Simulation summary

With r2SCAN, we obtain for orthorhombic PdRhP (Pnma) a 400–700 nm absorption cross section per volume of a sphere in water in the small-particle limit of 13 μm²/μm³ and a 700–1350 nm absorption cross section per volume of a sphere in water in the small-particle limit of 4.5 μm²/μm³. With r2SCAN, we obtain for cubic Zr$_2$Hf$_6$N (Fm$\bar{3}$m) a 400–700 nm absorption cross section per volume of a sphere in water in the small-particle limit of 19 μm²/μm³ and a 700–1350 nm absorption cross section per volume of a sphere in water in the small-particle limit of 4.4 μm²/μm³. Calculations on orthorhombic Al$_3$Cu$_2$NiZr$_2$Hf (Amm2) with r2SCAN yield a 400–700 nm absorption cross section per volume of a sphere in water in the small-particle limit of 15 μm²/μm³ and a 700–1350 nm absorption cross section per volume of a sphere in water in the small-particle limit of 4.9 μm²/μm³. Calculations on orthorhombic PtSc$_2$ (Pnma) with r2SCAN yield a 400–700 nm absorption cross section per volume of a sphere in water in the small-particle limit of 19 μm²/μm³ and a 700–1350 nm absorption cross section per volume of a sphere in water in the small-particle limit of 6.4 μm²/μm³. With r2SCAN, we obtain for cubic InAgAu$_2$ (Fm$\bar{3}$m) a 400–700 nm absorption cross section per volume of a sphere in water in the small-particle limit of 16 μm²/μm³ and a 700–1350 nm absorption cross section per volume of a sphere in water in the small-particle limit of 2.8 μm²/μm³. Calculations on hexagonal Bi$_5$TiY$_3$ (P6$_3$/mcm) with r2SCAN+rVV10 yield a 400–700 nm absorption cross section per volume of a sphere in water in the small-particle limit of 13 μm²/μm³ and a 700–1350 nm absorption cross section per volume of a sphere in water in the small-particle limit of 4.1 μm²/μm³. With r2SCAN, we obtain for monoclinic SnIn$_4$ (C2/m) a 400–700 nm absorption cross section per volume of a sphere in water in the small-particle limit of 3.8 μm²/μm³ and a 700–1350 nm absorption cross section per volume of a sphere in water in the small-particle limit of 1.1 μm²/μm³. Calculations on trigonal Ga$_2$Rh$_2$MgSr (P$\bar{3}$m1) with r2SCAN yield a 400–700 nm absorption cross section per volume of a sphere in water in the small-particle limit of 25 μm²/μm³ and a 700–1350 nm absorption cross section per volume of a sphere in water in the small-particle limit of 4.9 μm²/μm³. With r2SCAN, we obtain for rhombohedral Sc$_8$C$_3$OS$_3$ (R$\bar{3}$m) a 400–700 nm absorption cross section per volume of a sphere in water in the small-particle limit of 14 μm²/μm³ and a 700–1350 nm absorption cross section per volume of a sphere in water in the small-particle limit of 12 μm²/μm³. With r2SCAN, we obtain for La6CN2F3 (C2/m) a 400–700 nm absorption cross section per volume of a sphere in water in the small-particle limit of 33 μm²/μm³ and a 700–1350 nm absorption cross section per volume of a sphere in water in the small-particle limit of 11 μm²/μm³. Calculations on BaPtBi (C2/m) with r2SCAN+rVV10 yield a 400–700 nm absorption cross section per volume of a sphere in water in the small-particle limit of 19 μm²/μm³ and a 700–1350 nm absorption cross section per volume of a sphere in water in the small-particle limit of 6.2 μm²/μm³. Calculations on tetragonal Al$_2$CuSe$_4$ (I$\bar{4}$2m) with r2SCAN yield a 400–700 nm absorption cross section per volume of a sphere in water in the small-particle limit of 3.0 μm²/μm³ and a 700–1350 nm absorption cross section per volume of a sphere in water in the small-particle limit of 17 μm²/μm³.